First-principles data

| Crystal | Case | Theory | Remark | Dissociation energy at 0 K [eV] |
|---|---|---|---|---|
| gas-phase dissociation CuCp(CNMe)⁺ → CuCp + CNMe⁺ | CNMe: methyl isocyanide | ωB97M-V//ωB97X-D3(BJ) | not checked against measurements | 6.52 |
| the gas-phase dissociation TeOCl⁺ → TeO⁺ + Cl | - | ωB97M-V//ωB97X-D3(BJ) | not checked against measurements | 2.67 |
| gas-phase dissociation ZnMe(NSi2H6)⁻ → Zn(NSi2H6)⁻ + CH3 | - | ωB97M-V//ωB97X-D3(BJ) | not checked against measurements | 1.31 |
| gas-phase dissociation MoO2(NMe2)⁺ → MoO(NMe2)⁺ + O | - | ωB97M-V//ωB97X-D3(BJ) | not checked against measurements; unsure, as CCSD(T) disagrees | 5.53 |
| the gas-phase dissociation YCl3(NCMe)⁺ → YCl2(NCMe) + Cl⁺ | NCMe: acetonitrile | ωB97M-V//ωB97X-D3(BJ) | not checked against measurements | 8.60 |
| GeCl₂⁺ formation from gaseous GeCl₂Br⁺ by neutral loss of Br | - | ωB97M-V//ωB97X-D3(BJ) | not checked against measurements | 3.03 |
| the gas-phase dissociation ReOF4⁻ → ReOF3⁻ + F | - | ωB97M-V//ωB97X-D3(BJ) | not checked against measurements | 4.55 |
| the gas-phase dissociation GeHF2Cl⁻ → GeHFCl + F⁻ | - | ωB97M-V//ωB97X-D3(BJ) | not checked against measurements | 3.03 |
| cleavage of free Zn(GeH₃)Cl⁺ into Zn(GeH₃) and Cl with the charge retained on the Cl fragment | - | ωB97M-V//ωB97X-D3(BJ) | not checked against measurements | 7.79 |
| cleavage of free GeCl(OH)⁺ into Ge(OH) and Cl with the charge retained on the Cl fragment | - | ωB97M-V//ωB97X-D3(BJ) | not checked against measurements | 7.29 |
| IrBr₂⁻(g) → IrBr⁻(g) + Br(g) | - | ωB97M-V//ωB97X-D3(BJ) | not checked against measurements; a ground state's spin is unsure | 4.62 |
| Fe(CO)₄⁺ formation from gaseous FeBr(CO)₄⁺ by neutral loss of Br | - | ωB97M-V//ωB97X-D3(BJ) | not checked against measurements; a ground state's spin is unsure | 1.74 |
| gas-phase dissociation WOCl4(PMe3)⁻ → WCl4(PMe3) + O⁻ | - | ωB97M-V//ωB97X-D3(BJ) | not checked against measurements | 7.24 |
| gas-phase dissociation GaF3(NHMe2)⁻ (in loosely held pieces) → GaF2(NHMe2) + F⁻ | - | ωB97M-V//ωB97X-D3(BJ) | not checked against measurements | 2.72 |
| the gas-phase dissociation GeMe(vinyl)⁺ → GeMe + C2H3⁺ | - | ωB97M-V//ωB97X-D3(BJ) | not checked against measurements | 3.80 |
| gas-phase dissociation SnMeF2⁻ → SnMeF⁻ + F | - | ωB97M-V//ωB97X-D3(BJ) | not checked against measurements | 5.54 |